polar Pca2_1 Hf0.5Zr0.5O2(111) slab between the (0001) faces of two ruthenium electrodes shorted together, 6 cation planes thick, ordered alloy, hcp Ru strained to fit the film, abrupt single-domain model, polarization counted from cubic fluorite, with 1/2 N added for each outermost cation at its top interface, at the bottom electrode; PBEsol on r2SCAN+rVV10 geometries (remark: the same calculation in r2SCAN+rVV10 missed its lab check; includes any change in the interface's bonding); ferroelectric modulation of the electron barrier height (polarisation away from minus towards the electrode) -0.15 eV
LiNbO3-type lithium tantalate, Ru interstitial defect (Ru_i); r2SCAN with HSE06 band edges + a polaron self-interaction correction (remark: a lower state may be missing; less sure for a partly filled d or f shell; a charge may not be stable; the host's gap is unsure); E(2+/+) - E_VBM 4.51 eV; E_CBM - E(2+/+) 0.93 eV; E(+/0) - E_VBM 4.54 eV; E_CBM - E(+/0) 0.90 eV
clean AlN(10-10), C atom (in C4H12NSi; bonded to 3 H and N; one of 2 alike) of reacted SiMe3(NMe2) (split into C4H12NSi (on Al and N) and CH3 (on Al)), coverage 1.08 per nm²; r2SCAN on r2SCAN+rVV10 geometries (remark: other products may be lower); ground-state q_Bader(C) 0.27 e; Bader charge on core-ionised C, counting the hole's positive charge -0.81 e; adsorbate's uptake of Bader electrons in response to core ionisation (overstates the charge transfer) 0.15
non-crystalline In–Ga–Zn oxide with [In]:[Ga]:[Zn] = 1:3:6, In atom (bonded to 5 O; 2.89 Å from the defect) at interstitial H (charge +1; as a hydroxyl; nearest metals Ga at 2.4 Å, Zn at 2.4 Å, Ga at 2.6 Å, In at 2.9 Å and Ga at 3.1 Å); r2SCAN (remark: not checked against measurements; a learned potential made the glass; without the cell's charged background, about 0.2 eV higher per unit of positive charge; with the core hole its sign may differ); In 1s binding energy shift in the initial-state approximation, relative to the In mean in the pristine film 0.32 eV; In 1s binding energy shift in the initial-state approximation, relative to the same atom without the defect 0.10 eV
vanadium–gold neutral-atom pair in isolation, lowest electronic state found; scalar-relativistic r2SCAN; energy spacing of the two most stable electronic configurations identified at an interatomic distance of 0.3 Å 0.54 eV; energy spacing of the two most stable electronic configurations identified at an interatomic distance of 0.45 Å 0.34 eV; energy spacing of the two most stable electronic configurations identified at an interatomic distance of 0.5 Å 0.47 eV; energy spacing of the two most stable electronic configurations identified at an interatomic distance of 0.6 Å 0.51 eV; energy spacing of the two most stable electronic configurations identified at an interatomic distance of 0.8 Å 0.97 eV; energy spacing of the two most stable electronic configurations identified at an interatomic distance of 0.9 Å 0.94 eV
the aqueous cleavage of the Si-Cl bond of SiH3-Cl by F⁻, 3 further explicit waters, etchant at 1 mol/L, associative path; ωB97M-V/C-PCM//B3LYP-D4 (remark: this method missed its lab check; no saddle was found, so a constrained structure stands in for it); Gibbs free energy of TS2 (Si–Cl bond cleavage) relative to the separated reactants at 25 °C -32.8 kJ mol⁻¹
cubic diamond (carbon), Au interstitial defect (Au_i), in the lowest form on its migration path; r2SCAN (remark: this method missed its lab check); minimum principal component of the elastic dipole tensor, charge state +1, Fermi level at the valence band maximum (positive for expansion) 51.3 eV; intermediate principal value of the force dipole tensor (elastic dipole, positive for dilation of the crystal) in the +1 charge state, EF at the valence band top 61.3 eV; P_max(q = +1, EF = E_VBM), largest eigenvalue of the elastic dipole tensor (positive = expansion) 104.8 eV
β-Si3N4(0001) with 6.0 NH2/nm² and 6.0 NH/nm², band of the antisymmetric N-H stretch of NH2 bonded to Si (one mode per cell) at the reacting site after the step N-H* + MoF6 → N-MoF5* + HF, 1.5 nm² cell; r2SCAN+rVV10 (remark: the product may have lower forms); d_avg of the bonds involved in the stretching mode 1.012 Å; Cartesian spring constant between the bonded atoms along the internuclear axis 41.7 eV/Å²
cadmium–antimony neutral-atom pair in isolation, lowest electronic state found, relative to the separate atoms; scalar-relativistic MP2 (remark: not checked against measurements); interaction energy ΔE_int at 2.6 Å 0.319 eV; interaction energy ΔE_int at 2.8 Å 0.127 eV
BN (boron nitride) in P6_3mc, γ-line for a rigid shift of 1/3[-1-123] on the (11-22) plane, between atomic planes 0.82 Å apart; HSE06 on r2SCAN geometries (remark: not checked against measurements); unstable stacking fault energy γ_usf with in-plane relaxation also allowed 6698 mJ/m²
cadmium–tungsten neutral-atom pair in isolation, lowest electronic state found, classical scattering by the repulsive part of the potential, by centre-of-mass energy; scalar-relativistic CCSD(T) (remark: not checked against measurements); diffusion cross-section Q⁽¹⁾ at E = 100 eV 5.39 Å²; diffusion cross-section Q⁽¹⁾ at E = 300 eV 3.46 Å²
non-crystalline In–Ga–Zn oxide with [In]:[Ga]:[Zn] = 5:1:3, O atom (bonded to 2 In, 1 Ga and 1 Zn; 2.50 Å from the defect) at interstitial H (charge -1; as H on metal; nearest metals Zn at 1.7 Å, Ga at 1.7 Å, Zn at 2.8 Å, Zn at 2.9 Å and Ga at 3.1 Å); LAK on r2SCAN geometries (remark: such values missed their lab check; a learned potential made the glass; usually not the lowest form at this charge; includes a lasting rearrangement of the glass); oxygen-17 quadrupolar coupling C_Q -2.48 MHz
MgO (magnesium oxide) in Fm-3m, (100) cleavage, cut between atomic planes 2.10 Å apart, with Mg and O outermost on both sides; r2SCAN; number of broken bonds per unit area 22.7 per nm²; longitudinal elastic constant normal to the plane 319 GPa
O-doped wurtzite AlN with O on 6.25% of anion sites and charge-compensating vacancies on 2.08% of cation sites, (0001) film at -2% biaxial strain, Al47N45O3 cell; r2SCAN (remark: not checked against measurements); static dielectric constant perpendicular to c at fixed strain 7.30; κ33 (static, fixed strain) 8.82
HfO2 in the tetragonal P42/nmc structure with Ca replacing 3.12% of the cations, charge-balanced by vacancies on 1.56% of the O sites, clamped to the polar phase's (001) plane at -1% biaxial strain, in its own lowest orientation, one quasi-random Hf31CaO63 cell; r2SCAN (remark: not checked against measurements; the tetragonal cell has distorted in this method); theoretical bandgap energy (counting any defect levels) 4.80 eV
α-quartz silica in P3_221, S–F defect pair (S_O–F_O), charge -1, atom: S with 2 Si at 2.03 to 2.30 Å and 1 O at 2.62 Å, part of the defect; r2SCAN ΔSCF (remark: such values missed their lab check, which had only other elements); S 2p binding energy minus that of sulfur substituting for oxygen in charge state 0 -2.15 eV; initial-state contribution to the S 2p core-level shift relative to substitutional S on the O site in charge state 0 -1.88 eV; core-hole screening contribution to the S 2p binding-energy shift with respect to substitutional S_O with charge 0 -0.27 eV